r²SCAN+rVV10 run on hydroxylated monoclinic HfO2(-111) surface (2.3 terminal OH/nm², 2.3 bridging OH/nm²), surface Hf atom (bonded to 7 O; 1.8 Å below the adsorbate-free surface's top heavy atom) beside intact adsorbed Hf(OMe)4, surface coverage 0.76 nm⁻² (remark: a bond of the surface opens) finished: shortest bond length Hf-O = 2.05 Å, longest bond length Hf-O = 2.28 Å